First-principles data

gold difluoride in No. 64, Zn substitutional on Au, 1 in every 8 substituted; PBEsol+D3(BJ) (remark: doubtful: it includes the strain energy of another functional's geometry); substitution energy E_sub: -3.78 eV
BaGe3Se4 in No. 6, P substitutional on Se (site 4 of 4), 1 in every 16 substituted; GGA-PBEsol (remark: doubtful: the cells may differ in a second way, such as a distortion that only some of them made, so their differences needn't come from the stated change); average nearest-neighbor distance at the 3-coordinate dopant site: 2.559 Å; change in average atomic volume: -2.181 %
CuCr2Te4 in I41/amd, Ga substituting for Cu, 1 in 4; HSE; electronic DOS in a window of about ±0.4 eV centered on the Fermi energy: 0.181 states/eV per atom; spin polarisation of the electronic states near the Fermi level: 22.71 %; net magnetic moment of the simulation cell (spin only): 23.05 μB; largest single-site spin moment (m_max): 3.363 μB
GaZn2Hf2(110) in No. 65, 8.0 Å thick; HSE12+SOC; calculated bandgap: 0.00 eV
GaCuZr(11-20) in No. 187, 4.1 Å thick; LDA; calculated bandgap: 0.00 eV
Bi2In2Sb2Te9, sheet; GGA-PBEsol; calculated widest gap in the density of states around E_F: 0.387 eV; calculated HOMO-LUMO gap: 0.387 eV
Ga3Pt2Mg4, (100)-oriented film, slab thickness of about 14 Å, surface indexed in the ordered cell; GGA-PBEsol; vacuum work function: 3.15 eV
Ba2Lu2O5 in Ima2, N substituting for O (site 1 of 3), 1 in 20; WC; calculated HOMO-LUMO gap: 0.065 eV
Sn2GeTe4 in No. 2; r2SCAN+rVV10+SOC; electronic DOS in a window of about ±0.4 eV centered on the Fermi energy: 0.377 states/eV per atom
Sr2Cd2P3 in C2/m; HSE; a: 16.25 Å; length of lattice vector b: 4.350 Å; lattice parameter c: 12.09 Å; crystal density: 4.769 g cm⁻³; mean distance to the closest neighbouring atom: 2.696 Å; cell angle beta (conventional cell): 126.5 deg
Zr3HfSb2As2 in No. 156, neutral Sb self-interstitial, 32-atom simulation cell; r²SCAN; electronic DOS in a window of about ±0.4 eV centered on the Fermi energy: 0.385 states/eV per atom
Ag2PtBa4 in No. 2, neutral Ag-on-Pt antisite, 35-atom simulation cell; MS0; electronic DOS in a window of about ±0.4 eV centered on the Fermi energy: 0.632 states/eV per atom
Nb6WPt in I4/mmm, (100) surface, 6.9 Å film; GGA-PBEsol; vacuum work function: 4.46 eV
Co2ZrY in No. 123, W substitutional on Zr, 1 in every 8 substituted; PBEsol+DMFT; largest persistent d-electron local moment in the paramagnet: 0.538 μB; max. d-shell μ_inst: 1.518 μB
strontium telluride in No. 194; OFR2; average volume per atom: 36.7 Å³/atom
NiTeO4 in No. 2; PBEsol+DMFT; largest persistent d-electron local moment in the paramagnet: 1.858 μB; max. d-shell μ_inst: 1.900 μB
diniobium carbide in No. 164; mBEEF; calculated bandgap: 0.00 eV [measured: NbC0.5 (alloy, orthorhombic): band gap = 0 eV (a metal, no gap)]
Pd5Ag2 in C2/c, (100) surface, 12.3 Å film; HSE; electronic DOS in a window of about ±0.2 eV centered on the Fermi energy: 0.780 states/eV per atom
orthorhombic lanthanum tantalate, Co substitutional on Ta, 1 in every 4 substituted; HSE; calculated widest gap in the density of states around E_F: 2.092 eV; calculated HOMO-LUMO gap: 2.092 eV; net magnetic moment of the simulation cell (spin only): 2 μB; largest single-site spin moment (m_max): 1.656 μB
SrLaCu2Ga12 in I4/mmm; AM05 (remark: doubtful: it includes the strain energy of another functional's geometry); ΔE_mix vs. P4/mmm SrCuGa6 and P4/mmm LaCuGa6: 2.165 meV per atom
IrFe7(100) in No. 139, 4.0 Å thick; r2SCAN+rVV10; electronic DOS in a window of about ±0.2 eV centered on the Fermi energy: 1.014 states/eV per atom; spin polarisation of the electronic states near the Fermi level: -66.81 %; largest single-site spin moment (m_max): 3.098 μB
RuKO3 in No. 14; WC (remark: doubtful: it includes the strain energy of another functional's geometry); E_f: -1.28 eV per atom
MoCo3Ni4 in I4/mmm; SevenNet-l3i5 (machine-learned potential) (remark: without LO-TO splitting); highest Γ-point phonon frequency: 301 cm^-1
SnPdPt6 in No. 123, neutral Pd vacancy defect, 32-atom simulation cell; rev-vdW-DF2; electronic DOS in a window of about ±0.4 eV centered on the Fermi energy: 1.007 states/eV per atom
Sr2Au in Pnnm; HSE; electronic DOS in a window of about ±0.2 eV centered on the Fermi energy: 0.507 states/eV per atom
Pt8YSr3 in No. 8, neutral Pt vacancy defect (site 4 of 4), 36-atom simulation cell; r²SCAN; electronic DOS in a window of about ±0.4 eV centered on the Fermi energy: 0.560 states/eV per atom
NaBS2 in R-3c, Se substituting for S (2-fold site), 1 in 24; HSE; calculated widest gap in the density of states around E_F: 3.553 eV; calculated HOMO-LUMO gap: 3.553 eV
BiYO4(001) in No. 13, 8.2 Å thick; HSE; specific surface energy: 0.98 J m-2
CdCu2SiS4 in No. 121; r²SCAN; effective mass of electrons: 0.21 m_0
ZnNiCoTi in No. 119; vdW-DF-C09; electronic DOS in a window of about ±0.2 eV centered on the Fermi energy: 0.518 states/eV per atom; mean carrier speed at the Fermi energy: 3.547 10⁵ m/s
CuPtLa2Mg4(010) in No. 38, 10.8 Å thick; HSE; calculated bandgap: 0.00 eV
In2Co(010) in No. 70, 9.4 Å thick; HSEsol (remark: doubtful: it includes the strain energy of another functional's geometry); specific surface energy: 0.06 J m-2